Formula & Space group & Case & Method & Remark & Surface energy σ [J/m^2] \\
\hline
cubic potassium metatantalate & - & (2 1 1) surface & r2SCAN+rVV10 & - & 1.31 \\
MgPt2Al & P4/mmm & (110) surface & DFT (r2SCAN) & - & 1.53 \\
tristrontium aluminate (Sr$_{3}$Al$_{2}$O$_{6}$) & R$\bar{3}$ & (10$\bar{1}$1) surface & DFT (r2SCAN) & may be polar & 1.44 \\
AlZnHf & Imma & (1 0 3) surface & DFT (PBEsol) & - & 1.99 \\